Simulation summary

With r2SCAN+rVV10, we obtain for C₇H₁₁Cl₄N₂Sb (space group C2/c) a stiffness coefficient c46 of 1.0 GPa.
With r2SCAN meta-GGA, we obtain for HfVRh4Zn2 (space group P4/mmm) a product of resistivity and electron mean free path along the least favourable axis of 28.1 ×10⁻¹⁶ Ω m² and a spin polarization of the current of 14 %.
Calculations on Au₄InSb₂ (space group P1̄) with r2SCAN meta-GGA yield a calculated E_g of 0.0 eV.
Calculations on Ni₂Zn₃Sn₂ (space group P6₃/mmc) with r2SCAN meta-GGA yield a per-atom electron population of the occupied Ni(3d) states of 9.0, an occupied Ni 3d band center relative to the Fermi level of -2.03 eV, a per-atom electron population of the occupied Zn(3d) states of 10, an occupied Zn 3d band center relative to the Fermi level of -7.68 eV, a per-atom electron population of the occupied Sn(5s) states of 1.6 and an occupied Sn 5s band center relative to the Fermi level of -7.70 eV.